- gaseous CaCl, name: calcium monochloride: binary-encounter-Bethe (BEB) theory on G0W0 levels//ωB97X-D3(BJ) (remark: not checked against measurements) total cross section for ionization by electron impact at 8 eV 0.910 Å², total cross section for ionization by electron impact at 10 eV 1.75 Å², total cross section for ionization by electron impact at 12 eV 2.77 Å², total cross section for ionization by electron impact at 15 eV 4.47 Å², total cross section for ionization by electron impact at 20 eV 6.33 Å², total cross section for ionization by electron impact at 30 eV 8.05 Å²
- gaseous Ru(CO)(tBu-dad), name: carbonyl(1,4-di-tert-butyl-1,4-diazabutadiene)ruthenium: binary-encounter-Bethe (BEB) theory on Hartree-Fock orbitals with an ωB97M-V threshold (remark: not checked against measurements; a ground state's spin is unsure) total cross section for ionization by electron impact at 8 eV 0.637 Å², total cross section for ionization by electron impact at 10 eV 1.51 Å², total cross section for ionization by electron impact at 12 eV 2.65 Å², total cross section for ionization by electron impact at 15 eV 5.48 Å², total cross section for ionization by electron impact at 20 eV 12.9 Å², total cross section for ionization by electron impact at 30 eV 24.5 Å²